SiCl2I2(a) → SiCl2I(a) + I(a) on Ti5Si3(0001)-Si/Ti | r2SCAN+rVV10//rev-vdW-DF2 (remark: the same calculation in rev-vdW-DF2 missed its lab check; run without spin, with rev-vdW-DF2's change with spin added; the program warned about an electronic state; it probably has a faster way to split; a reactant or product has no intact minimum) | energy of the transition state relative to the gas-phase reactant: -2.86 eV
Si (Fd-3m), Re on Si's site at the 90° Shockley partial, Burgers vector 1/6⟨112⟩, line along ⟨110⟩, glide plane (111), core structure: glide set, with the double-period reconstruction, one defect per 15.4 Å of line | HSE06 on r2SCAN geometries (remark: the same calculation in r2SCAN missed its lab check) | binding energy to the dislocation (positive if they attract, Fermi level 0.09 eV above the valence band): 0.94 eV | binding energy to the dislocation (positive if they attract, Fermi level 0.97 eV above the valence band): 1.09 eV
beta-Ga2O3 (C2/m), F on O's site next to Zn on Ga's site, charge +1, spin 1/2, on the Ga site with 4 O at a mean 1.84 Å and the O site with 3 Ga at a mean 1.91 Å, about C1 symmetry, nucleus: Ga with 4 O at 1.82 to 1.90 Å, 1.9 Å from the atom with the most spin | PBEsol on HSE06 geometries | quadrupole coupling eQVzz/h of ⁶⁹Ga: 24.5 MHz | net spin on the atom (in its Voronoi cell): -0.003 electrons
α-cristobalite SiO2(101) surface with 4.9 single silanol groups per nm², band of the rock of OH2 bonded to La (mixed with the wag of OH2 bonded to La; one mode per cell) at the reacting site after the step La-O-H* + Hf(NMe2)4 → La-O-Hf(NMe2)3* + HNMe2 (earlier: LaCp3 binds at O-H and loses Cp as CpH, then H2O replaces the grafted group's Cp with OH, releasing CpH (twice)), simulation cell of 1.6 nm² | rev-vdW-DF2 (remark: not checked against measurements; other bonds also changed, which the equation doesn't show; the product may have lower forms) | infrared intensity (per cell, field normal to the surface): 93 km/mol
amorphous Si2N2O with 1.7 NH2, 3.4 OH and 3.4 NH per nm², etch step (*NH)2(*O)Si(OH) + HF(g) → (*NH)2SiF(OH) + *OH (HF breaking the Si-O back bond), at the Si that starts bonded to O at 1.62, O at 1.66, N at 1.70 and N at 1.73 Å, whose 1.66 Å bond breaks, 1.18 nm² cell | HSE06-D3(BJ)//r2SCAN+rVV10 (remark: not checked against measurements; one patch of a glass that a learned potential made; one site of one small amorphous model; the product has a lower form; the surface is metastable, as it has a lower form) | reaction energy (from the separated reactants to the product, at the best site found): -0.71 eV
otherwise clean (110)-oriented GaSb surface, reaction C(CH3)3* → H* + CH2C(CH3)2(g) (β-hydride elimination; the group's β H atom goes to a surface Sb atom that is bonded to its site) at two bonded surface atoms (Ga-C(CH3)3 and bare Sb), surface supercell of 1.58 nm² | r2SCAN+rVV10 (remark: not checked against measurements) | reaction energy (to the separated products): 1.38 eV | reaction energy (to the adsorbed products, before desorption): 1.28 eV | desorption energy of the gaseous product: 0.10 eV
amorphous In-Zn oxide (In:Zn = 1:5), Zn atom (bonded to 4 O; 3.52 Å from the defect) at an O vacancy (charge 0; the missing O was bonded to 1 In and 3 Zn; nearest metals In at 2.1 Å, Zn at 2.2 Å, Zn at 2.5 Å, Zn at 2.7 Å and Zn at 3.1 Å) | LAK on r2SCAN geometries (remark: such values missed their lab check; a learned potential made the glass; it may ionize in a larger cell) | quadrupole coupling C_Q of ⁶⁷Zn: 14.0 MHz
Si–Si bond oxidation by ClO⁻ in water at a SiH(OH)-Si edge site of the H-capped Si10 cage cluster modeling Si(100), with 3 extra water molecules treated explicitly, 1 mol L⁻¹ etchant, oxidation via a multistep mechanism | LC-ωPBE-D3(BJ)/SMD//B3LYP-D4 (remark: this method missed its lab check) | Gibbs energy of the reactant complex relative to the separated reactants (25 °C): 17.0 kJ/mol | Gibbs energy of the first transition state relative to the separated reactants (Si-O forms, 25 °C): 47.5 kJ/mol | Gibbs energy of the intermediate relative to the separated reactants (adduct, 25 °C): 29.3 kJ/mol | Gibbs energy of the second transition state relative to the separated reactants (Si-O forms, Si-Si breaks and O-Cl breaks, 25 °C): 58.3 kJ/mol | Gibbs energy of the product complex relative to the separated reactants (25 °C): -450.0 kJ/mol
H at an interstitial site in amorphous In-Ga-Zn oxide (In:Ga:Zn = 1:3:6 at. ratio), 154-atom supercell, sample 1 | HSE06 + transition-state theory with r2SCAN prefactors (remark: a learned potential made the glass; the activation energy is too high, to judge by measurements) | log10 of the defect's diffusivity in cm²/s (at 100 °C, Fermi level at the conduction band minimum, with trapping at charge -1): -16.6 | log10 of the defect's diffusivity in cm²/s (at 200 °C, Fermi level at the conduction band minimum, with trapping at charge -1): -13.4 | log10 of the defect's diffusivity in cm²/s (at 300 °C, Fermi level at the conduction band minimum, with trapping at charge -1): -11.4 | log10 of the defect's diffusivity in cm²/s (at 400 °C, Fermi level at the conduction band minimum, with trapping at charge -1): -9.9
bilayer of ZrSSe (Se-Zr-S from the bottom) on ZrSSe (S-Zr-Se from the bottom) sliding from AbC AbC to AbC BcA stacking, stacking listed bottom to top, anions in uppercase | optB86b-vdW (remark: not checked against measurements; sensitive to the choice of valence shells) | interlayer binding energy (in AbC AbC stacking): 23.22 meV/Å² | sliding barrier (out of AbC AbC stacking): 37.33 meV per unit cell | sliding barrier per area (out of AbC AbC stacking): 3.135 meV/Å² | sliding barrier (out of AbC BcA stacking): 2.92 meV per unit cell | peak interlayer shear stress (out of AbC AbC stacking): 575 MPa
amorphous In-Ga-Zn-O (In:Ga:Zn = 2:1:2), O atom (bonded to 2 In, 1 Ga and 1 Zn; 2.76 Å from the defect) at an O vacancy holding two H (charge +2; as one H on metal and a hydroxyl; the missing O was bonded to 1 In, 1 Ga and 1 Zn; nearest metals Ga at 1.7 Å, In at 2.3 Å, Zn at 2.4 Å, In at 3.3 Å and Zn at 3.4 Å) | r2SCAN meta-GGA (remark: not checked against measurements; a learned potential made the glass; without the cell's charged background, about 0.2 eV higher per unit of positive charge; with the core hole its sign may differ) | initial-state O 1s binding-energy shift (relative to its element's mean in the defect-free film): 0.71 eV | initial-state O 1s binding-energy shift (relative to the same atom without the defect): 0.04 eV
a 5-layer stack of MoSe2 in AbA BcB CaC AbA CaC stacking, sites lettered from the bottom, anions in capitals | HSE06-D3(BJ) on r2SCAN+rVV10 geometries (remark: not checked against measurements) | electrostatic potential step (vacuum above minus below): -95.9 mV | out-of-plane 2D polarization (positive upward): -0.849 pC/m
freestanding (111)-oriented cubic fluorite CeO2 (Fm-3m) film 5 cation layers thick, HF coverage of 3 per 51 Å² on each side | PBEsol on r2SCAN+rVV10 geometries (remark: not checked against measurements; sensitive to the arrangement of H) | magnitude of the difference between its faces' vacuum levels: 0.00 eV
Hf_Al defect near the interface between amorphous HfO2 and the amorphous Al2O3 beneath it, at a depth of 0.4 Å in amorphous Al2O3 from interface 1, 5-fold coordinated by O | TASK (remark: one site in one model; not converged with the cell's size; the same calculation in HSE06 missed its lab check) | effective correlation energy U (charge 0): 0.23 eV
hexagonal GaN, (Si_{Ga} + N_{i}) complex, charge +1, spin 1/2, about Cs symmetry, nucleus: N with 1 N at 1.35 Å and 2 Ga at 1.90 Å, part of the defect and with the most spin | PBEsol on HSE06 geometries | isotropic ¹⁴N hyperfine coupling a: 18.8 MHz | axial ¹⁴N hyperfine coupling b (A∥ = a + 2b): 30.8 MHz | quadrupole coupling eQVzz/h of ¹⁴N: -2.99 MHz | net spin on the atom (in its Voronoi cell): 0.593 electrons
germanium (100)-(2×1) surface whose dimers each carry one OH and one H, with OH always on the same side of the row, etch step (*Ge)2(*GeH)Ge(OH) + HBr(g) → (*Ge)2(*GeH)GeBr + H2O(g) (HBr replacing OH), reacting Ge with initial Ge–O 1.80 Å and Ge–Ge 2.44, 2.45, 2.52 Å, 1.80 Å bond cleaved, 1.28 nm² supercell | r2SCAN+rVV10 (remark: this method missed its lab check on barriers; a higher saddle may lie on the way; a proton is already shared or passed in the adsorbed state; the saddle covers only a later part of the step) | activation barrier (from the adsorbed state): 0.18 eV